Calculated properties

compound	symmetry	system	method	remark	result
CaY2Cu	P4/mmm, #123	-	HSEsol+SOC	-	calculated bandgap 0.00 eV
K2NaBi	P63/mmc	(10-10) surface, 4.9 Å film	HSE06 hybrid DFT	-	calculated smallest valence-to-conduction band gap at the same k-point 0.553 eV
LaCr6S8	R-3, #148	Cl dopant on a S site (Cl(S)) (3-fold site), 1 out of 16	r2SCAN meta-GGA	-	lattice parameter along the a axis 8.796 angstrom; unit-cell edge length c 11.10 angstrom; mean dopant-site bond length (CN = 3) 2.308 angstrom; relative change in volume per atom 0.312 %
Sr2PtIn6 (0001) surface	P-3m1, #164	12.6 Å thick	r2SCAN meta-GGA	-	WF 4.22 eV
Sc3Pd12Sb	P4/mmm	neutral Sb-on-Pd antisite (site 2 of 5), 32-atom cell, from the pure elements	vdW-DF3-opt2	doubtful: it includes the strain energy of another functional's geometry	formation energy 2.09 eV
LaZr8	I4/mmm, #139	neutral Zr vacancy (V(Zr)) (next to 1 La and 11 Zr), cell size N_atoms = 27	DFT (PBEsol)	-	density of electronic states g(E) within roughly 0.4 eV on either side of the Fermi level 1.329 states/eV per atom
Ru6Al4SiGe	C2/m, #12	-	PET-MAD-S 1.6 (machine-learned potential)	-	compression modulus 209 GPa
CdBi2	I4122, #98	In dopant on a Cd site (In(Cd)), 1 out of 8	SOGGA	-	density of electronic states g(E) within roughly 0.4 eV on either side of the Fermi level 0.203 states/eV per atom
PdNi4	I4/mmm, #139	-	r2SCAN meta-GGA	-	calculated bandgap 0.00 eV
CrP4 (chromium tetraphosphide)	-	film with its surfaces parallel to the (001) planes, thickness of about 11 Å, with substitution of the outermost P by Sb	vdW-DF-cx	-	WF 4.45 eV
ScTe4 (101) surface	P4/mcc, #124	9.7 Å thick	HISS+SOC	-	VBM depth below vacuum 5.54 eV
InSiTeS2	-	2D sheet	DFT (PBEsol)	-	me* 0.48 m0